Simulation summary

crystal; space group; case; theory; remark; avg. phonon-defect relaxation rate 1/τ_def (f = 4 THz) [ns⁻¹]; avg. phonon-defect relaxation rate 1/τ_def (f = 6 THz) [ns⁻¹]; avg. phonon-defect relaxation rate 1/τ_def (f = 8 THz) [ns⁻¹]; avg. phonon-defect relaxation rate 1/τ_def (f = 12 THz) [ns⁻¹]; avg. phonon-defect relaxation rate 1/τ_def (f = 16 THz) [ns⁻¹]; avg. phonon-defect relaxation rate 1/τ_def (f = 24 THz) [ns⁻¹]
C; Fd-3m; Sb on C's site, neutral, 1 unpaired electron, 1e20 defects/cm³; r2SCAN + T-matrix and Boltzmann transport; "this method missed its lab check; leaves out scattering by the defect's spin or reorientation; rough, as its electronic state depends on the k-points; the force constants are rough; sensitive to a small gap between the defect's levels"; 15; 870; 150; 85; 160; 140